DFT results

Calculations on Mg5PrY2 (#139) with GGA-PBEsol yield a mean density of states in a window of roughly ±0.2 eV centred on E_F of 2.521 states/eV per atom, a spin polarization P close to the Fermi level of 67.55 % and a largest atomic spin magnetic moment of 2.091 μ_B.